1. hydroxylated wurtzite ZnO(0001), with 5.6 bridging OH per nm², N atom (in C4H13N2Si; bonded to 2 C and Si; one of 2 alike) of the adsorbed product of the step O-H* + SiH(NMe2)3 → O-SiH(NMe2)2* + HNMe2, coverage 0.92 per nm²: HSE06 ΔSCF on r2SCAN+rVV10 geometries (remark: its lab check passed, but had no case like this; the slab has an unscreened polarization field; the slab's own field lowers the top's lines by roughly 0.2 eV against the substrate's; the product may have lower forms) core-level N 1s binding energy (from the vacuum level of the adsorbate-free surface, calibrated to one measured line) 402.36 eV
2. otherwise H-covered Si(001)-2×1, with its top layer of Ge, reaction B(C2H5)2* → BH(C2H5)* + C2H4(g) (β-hydride elimination; the group's β H atom goes to the B atom that bore the alkyl) at the two atoms of one dimer (Ge-B(C2H5)2 and Ge-H), in-plane supercell area of 2.36 nm²: r2SCAN+rVV10 (remark: not checked against measurements; no saddle was found) activation barrier 1.73 eV
3. single Mg adatom on α-cristobalite SiO2(101) with 2.4 OSiMe3 and 2.4 OH per nm², unreacted on the surface: rev-vdW-DF2 (remark: the same calculation in r2SCAN+rVV10 missed its lab check; an atom lies within the surface) binding energy against the free atom (positive if bound) 0.16 eV
4. non-crystalline In–Ga–Zn oxide with [In]:[Ga]:[Zn] = 1:4:1, O atom (bonded to 1 In and 2 Ga; 3.42 Å from the defect) at interstitial H (charge +1; as a hydroxyl; nearest metals Ga at 2.3 Å, Ga at 2.4 Å, Ga at 2.7 Å, Ga at 3.0 Å and Ga at 3.0 Å): r2SCAN (remark: such values missed their lab check; a learned potential made the glass) quadrupole coupling C_Q of ¹⁷O 5.57 MHz, field-gradient asymmetry η 0.58
5. amorphous In-Ga mixed oxide with a molar In-to-Ga ratio of 3:1, H atom (of a hydroxyl; nearest O at 0.987 and 1.56 Å; its O has Ga at 1.99 Å (which has 6 O), In at 2.13 Å (4 O)) at interstitial H (charge -1; as a hydroxyl; nearest metals Ga at 2.7 Å, Ga at 2.7 Å, In at 2.8 Å, In at 2.8 Å and Ga at 3.2 Å): LAK on r2SCAN geometries (remark: such values missed their lab check, which had only other elements; a learned potential made the glass; metals trap two of the electrons, and in HSE06 such forms are almost never as stable as charge +1; includes a lasting rearrangement of the glass) quadrupole coupling C_Q of ²H 0.211 MHz, field-gradient asymmetry η 0.09
6. bare Co(0001) surface, reaction H2O → OH* + H* (dissociative adsorption), A = 0.84 nm² per surface cell: transition-state theory on rev-vdW-DF2//r2SCAN+rVV10 (remark: r2SCAN+rVV10 missed its lab check on barriers) log10 of the rate of crossing the barrier in s⁻¹ (from the gas at 1 Torr, per free site, 100 °C) -2.3, log10 of the rate of crossing the barrier in s⁻¹ (from the gas at 1 Torr, per free site, 200 °C) -1.2, log10 of the rate of crossing the barrier in s⁻¹ (from the gas at 1 Torr, per free site, 300 °C) -0.5, log10 of the rate of crossing the barrier in s⁻¹ (from the gas at 1 Torr, per free site, 400 °C) 0.1, log10 of the rate constant of crossing the barrier in s⁻¹ (from the adsorbed state, 100 °C) 2.4, log10 of the rate constant of crossing the barrier in s⁻¹ (from the adsorbed state, 200 °C) 4.5
7. La2Si2O7 in the amorphous state, reaction Si-O + H2 → Si-H + H-O of one molecule with one Si-O bond, for a representative 1.61 Å bond between the Si under attack (bound to 4 O) and the leaving-group O (bound to 1 Si and 2 La, at 100° and 143° to the bond): PBE0-D3(BJ) on r2SCAN+rVV10 geometries (remark: barely checked against measurements; a learned potential made the glass; probably about 0.2 eV too low, to judge by coupled cluster on molecules; the search is unsure in glasses with a metal; the attacked bond doesn't fully break) transition-state energy (relative to the free gas and the empty glass) 2.39 eV
8. wurtzite AlN [P63mc], C on N's site next to a vacancy of Al, net spin 0 μB at charge +2 and 1 μB at charge +1: DD-r2SCAN (remark: it has rearranged away from the named sites; the same atoms are lower as another defect; one charge is never the lowest (negative U); an unsure charge correction) mass-weighted displacement ΔQ between the charge states (+2/+1) 1.39 amu^½ Å, largest displacement of an atom between the charge states (+2/+1) 0.25 Å
9. diamond(111), with one H on each top C atom, band of the antisymmetric Si-C stretch of CH3 bonded to Si (2 modes per cell) at the reacting site after the step C-H* + SiMe3(NMe2) → C-SiMe3* + HNMe2, 0.9 nm² cell: rev-vdW-DF2 (remark: the product may have lower forms) mean length of the stretching bonds 1.910 Å
10. H interstitial in amorphous In-W-O (In:W = 5:1), S5 (165-atom structural model): HISS (remark: a learned potential made the glass; the activation energy is too high, to judge by measurements on In-Ga-Zn oxides) long-range migration barrier from the deepest site (charge +1) 1.14 eV
11. amorphous In-Ga mixed oxide with a molar In-to-Ga ratio of 1:2, Ga atom (bonded to 5 O; 2.11 Å from the defect) at an O vacancy (charge +2; the missing O was bonded to 2 In and 1 Ga; nearest metals Ga at 2.1 Å, In at 2.2 Å, In at 2.4 Å, Ga at 2.9 Å and Ga at 3.4 Å): r2SCAN (remark: such values missed their lab check; a learned potential made the glass; the sign means little, as η is near 1) quadrupole coupling C_Q of ⁷¹Ga 7.1 MHz, field-gradient asymmetry η 0.91
12. short-circuited Hf/wz-Zn0.67Mg0.33O/Hf heterostructure with all layers (0001)-oriented, 8 cation layers thick, ordered alloy with zigzag minority-cation chains, hcp Hf strained to match the film, single domain: HSE06 band edges on the r2SCAN+rVV10 line-up (remark: this method missed its lab check; an interface reacted; a band edge is near the Fermi level in r2SCAN+rVV10, so carriers may spill into the film) electron barrier (interface that the polarization points away from) -0.08 eV, electron barrier (interface that the polarization points toward) 0.14 eV, hole barrier (interface that the polarization points away from) 3.53 eV, hole barrier (interface that the polarization points toward) 3.31 eV
13. Au(100) slab, initially bare, with S surface coverage of 11.9 atoms per square nanometre, surface area of 1.34 nm² per cell: r2SCAN+rVV10 (remark: a rebuilt layer, which a real surface needn't reach) mean Bader charge before the modification (lifted surface Au bonded to 2 S of the added atoms) -0.02 e, mean Bader charge after the modification (lifted surface Au bonded to 2 S of the added atoms) 0.19 e, mean length of the intact back bonds to Au before the modification (lifted surface Au bonded to 2 S of the added atoms) 2.896 Å, mean length of the intact back bonds to Au after the modification (lifted surface Au bonded to 2 S of the added atoms) 3.103 Å
14. ZrF4 (amorphous), reaction Zr* + 4 F* + 2 HI(g) → Zr vacancy + ZrF2I2(g) + 2 HF(g) at a top Zr atom (originally bonded to 6 F), surface area of 1.39 nm² per cell: HSE06-D3(BJ)//r2SCAN+rVV10 (remark: r2SCAN+rVV10 missed its lab check on which materials etch; one site of one small amorphous model) overall reaction energy per atom removed 3.18 eV
15. non-crystalline In–Ga–Zn oxide with [In]:[Ga]:[Zn] = 5:1:6, In atom (bonded to 5 O at 2.06 to 2.65 Å), sample 5, generated by quenching, no defect introduced: LAK on r2SCAN geometries (remark: such values missed their lab check, which had only other elements; a learned potential made the glass) quadrupole coupling C_Q of ¹¹⁵In 287 MHz
16. GeSe2 in the amorphous state, reaction Ge-Se + H2S → Ge-SH + H-Se of one molecule with one Ge-Se bond, single reaction site picked for a low TS: breaking bond 2.4 Å, first shell of attacked Ge 4 Se, first shell of leaving Se 2 Ge, angle at leaving atom 81°: rev-vdW-DF2 on r2SCAN+rVV10 geometries (remark: the same calculation in r2SCAN+rVV10 missed its lab check on reaction energies; a learned potential made the glass) reaction energy (from the free gas and the empty glass, negative if favourable) 0.08 eV